Computed values

am-InGaZnO4, O atom (bonded to 1 Ga and 2 Zn; 2.77 Å from the defect) at an O vacancy holding two H (charge +2; as one H on metal and a hydroxyl; the missing O was bonded to 3 In and 1 Zn; nearest metals In at 1.8 Å, Zn at 2.0 Å, In at 2.4 Å, In at 2.6 Å and Ga at 3.5 Å) by LAK on r2SCAN geometries (remark: such values missed their lab check; a learned potential made the glass; includes a lasting rearrangement of the glass) → ¹⁷O C_Q 4.81 MHz
amorphous In-Ga-Zn-O (In:Ga:Zn = 2:1:3), O atom (bonded to 1 Ga and 3 Zn; 2.89 Å from the defect) at an O vacancy holding one H (charge +1; as H on metal; the missing O was bonded to 1 In and 2 Zn; nearest metals Zn at 2.0 Å, Zn at 2.2 Å, In at 2.5 Å, Zn at 3.0 Å and In at 3.1 Å) by r2SCAN (remark: such values missed their lab check; a learned potential made the glass) → ¹⁷O C_Q -3.44 MHz, asymmetry parameter of the nuclear quadrupole interaction 0.60
amorphous In-Ga-Zn-O (In:Ga:Zn = 3:1:1), O atom (bonded to 3 In and 1 Zn at 2.11 to 2.24 Å), defect-free, quenched sample 4 by HSE06 on r2SCAN geometries (remark: such values missed their lab check; a learned potential made the glass) → ¹⁷O C_Q -3.10 MHz
amorphous In-Ga oxide (In:Ga = 2:1), O atom (bonded to 2 In and 2 Ga; 3.40 Å from the defect) at an O vacancy holding one H (charge +1; as H on metal; the missing O was bonded to 2 In and 1 Ga; nearest metals Ga at 1.9 Å, In at 2.0 Å, In at 2.1 Å, Ga at 3.4 Å and In at 3.6 Å) by LAK on r2SCAN geometries (remark: such values missed their lab check; a learned potential made the glass) → ¹⁷O C_Q -2.61 MHz
amorphous In-Ga-Zn oxide (In:Ga:Zn = 2:1:1), O atom (bonded to 1 In, 1 Ga and 2 Zn; 2.95 Å from the defect) at an O vacancy holding one H (charge -1; as H on metal; the missing O was bonded to 3 In and 1 Zn; nearest metals Zn at 1.9 Å, In at 2.2 Å, In at 2.2 Å, In at 2.8 Å and Zn at 3.5 Å) by HSE06 on r2SCAN geometries (remark: such values missed their lab check; a learned potential made the glass; it may ionize in a larger cell; metals trap two of the electrons, and in HSE06 such forms are almost never as stable as charge +1) → ¹⁷O C_Q 2.81 MHz
amorphous In-Ga-Zn-O (In:Ga:Zn = 1:1:4), O atom (bonded to 1 In and 3 Zn; 2.65 Å from the defect) at interstitial H (charge -1; as a hydroxyl; nearest metals Ga at 2.5 Å, Zn at 2.6 Å, Zn at 2.6 Å, In at 2.6 Å and Zn at 2.7 Å) by LAK on r2SCAN geometries (remark: such values missed their lab check; a learned potential made the glass; it may ionize in a larger cell; metals trap two of the electrons, and in HSE06 such forms are almost never as stable as charge +1) → ¹⁷O C_Q 1.82 MHz
amorphous In-Ga-Zn oxide (In:Ga:Zn = 2:2:1), O atom (bonded to 1 In and 2 Ga; 2.40 Å from the defect) at interstitial H (charge +1; as a hydroxyl; nearest metals Ga at 2.4 Å, In at 2.6 Å, In at 2.7 Å, In at 3.0 Å and Ga at 3.3 Å) by HSE06 on r2SCAN geometries (remark: such values missed their lab check; a learned potential made the glass; includes a lasting rearrangement of the glass) → ¹⁷O C_Q 5.69 MHz
amorphous In-Ga-Zn oxide (In:Ga:Zn = 10:1:1), O atom (bonded to 2 In and 1 Ga at 1.88 to 2.07 Å), defect-free, quenched sample 4 by LAK on r2SCAN geometries (remark: such values missed their lab check; a learned potential made the glass) → ¹⁷O C_Q 5.85 MHz
amorphous GaZnO_x (Ga/Zn = 2/1), O atom (bonded to 2 Ga and 1 Zn at 1.88 to 2.13 Å), defect-free, quenched sample 1 by r2SCAN with semicore states (remark: such values missed their lab check; a learned potential made the glass) → ¹⁷O C_Q -3.86 MHz
amorphous In-Ga-Zn oxide (In:Ga:Zn = 1:4:1), O atom (bonded to 1 In, 1 Ga and 1 Zn; 2.86 Å from the defect) at an O vacancy (charge 0; the missing O was bonded to 3 Ga; nearest metals Ga at 1.4 Å, Ga at 1.6 Å, Ga at 2.1 Å, Ga at 2.8 Å and Ga at 3.4 Å) by r2SCAN (remark: such values missed their lab check; a learned potential made the glass) → ¹⁷O C_Q 4.05 MHz, asymmetry parameter of the nuclear quadrupole interaction 0.40
amorphous InGaO_x (In/Ga = 3/1), O atom (bonded to 2 In and 1 Ga; 3.46 Å from the defect) at an O vacancy (charge 0; the missing O was bonded to 1 In and 2 Ga; nearest metals Ga at 1.6 Å, Ga at 1.9 Å, In at 2.0 Å, Ga at 3.2 Å and In at 3.2 Å) by LAK on r2SCAN geometries (remark: such values missed their lab check; a learned potential made the glass) → ¹⁷O C_Q 4.41 MHz
amorphous GaZnO_x (Ga/Zn = 5/1), O atom (bonded to 2 Ga and 2 Zn; to 2 Ga and 1 Zn without the defect; 3.34 Å from the defect) at interstitial H (charge +1; as a hydroxyl; nearest metals Zn at 2.4 Å, Ga at 2.6 Å, Ga at 2.6 Å, Zn at 2.8 Å and Zn at 2.8 Å) by HSE06 on r2SCAN geometries (remark: such values missed their lab check; a learned potential made the glass) → ¹⁷O C_Q -2.01 MHz